Task: estimate the r²SCAN ΔSCF on r²SCAN+rVV10 geometries result for a surface Hf atom (bonded to 6 O, and to O of the adsorbate; 1.5 Å below the adsorbate-free surface's top heavy atom) beside the adsorbed product of the step O-HfBr3* + H2O → O-HfBr2(OH)* + HBr (earlier: HfBr4 binds at O-H and loses Br as HBr) on hydroxylated monoclinic HfO2 (-111) facet with 2.3 terminal OH and 2.3 μ-OH groups per nm² (areal coverage of 0.76 per square nanometer) (remark: its lab check passed, but had no case like this; the product may have lower forms; less sure for a transition metal in a compound).
Answer: Hf 4f7/2 binding energy shift relative to the substrate peak 0.17 eV, Hf 4f7/2 CLS in the initial-state approximation, relative to the substrate peak 0.11 eV and final-state contribution to the Hf 4f7/2 core-level shift relative to the substrate peak 0.06 eV